HSE06 hybrid DFT predicts that MgCu2SiSSe3 (space group Cm) has a volume of 21.3 Å3/atom.